First-principles data

* C7H9CuMo3N5O10 (P21/m): r2SCAN+rVV10 energy of formation -0.8 eV per atom
* Sr2HgF6 (Immm): DFT-r2SCAN energy of formation -3.4 eV per atom
* Ti3IrC (Imma): DFT-r2SCAN energy of formation -0.8 eV per atom
* Na4MnCr3Se8 (R-3m): DFT-r2SCAN energy of formation -1.1 eV per atom
* V2Co2Pd (P4/mbm): DFT-r2SCAN energy of formation -0.1 eV per atom
* PrIr2B2 (#70): DFT-r2SCAN energy of formation -0.8 eV per atom
* C10H18Cl3N2O5Tb (#2): r2SCAN+rVV10 energy of formation -0.7 eV per atom
* CaYAuSe3 (Cmcm): DFT-r2SCAN energy of formation -1.6 eV per atom
* Sr8Bi3AsI4 (#166): r2SCAN+rVV10 energy of formation -1.5 eV per atom
* Y2Ni2Ga (#65): DFT-r2SCAN energy of formation -0.5 eV per atom
* MnRh2TeO8 (P2/m): r2SCAN+U energy of formation -1.3 eV per atom
* HfPd6Cu5 (#65): DFT-r2SCAN energy of formation -0.3 eV per atom
* Mn3Ni (#194): DFT-r2SCAN energy of formation -0.1 eV per atom
* ScAu4Si2 (#65): DFT-r2SCAN energy of formation -0.3 eV per atom
* Y4N2Te3 (P21/c): r2SCAN+rVV10 energy of formation -1.8 eV per atom
* ZrVAs (#11): DFT-r2SCAN energy of formation -1.0 eV per atom
* RhPt6Ge (#69): DFT-r2SCAN energy of formation -0.1 eV per atom
* Na2BeBr4 (#62): r2SCAN+rVV10 energy of formation -1.5 eV per atom
* Mn3Fe4 (I4/mmm): DFT-r2SCAN energy of formation 0.1 eV per atom
* CaPd2F11 (I4/mcm): DFT-r2SCAN energy of formation -1.9 eV per atom
* Li2Ta2O3F6 (#152): DFT-r2SCAN energy of formation -3.3 eV per atom
* La2RhPd3Sn4 (P-4m2): DFT-r2SCAN energy of formation -0.8 eV per atom
* Nb2RhIr (#123): DFT-r2SCAN energy of formation -0.5 eV per atom
* Cs2Ce2CdS6 (C2/m): r2SCAN+rVV10 energy of formation -1.7 eV per atom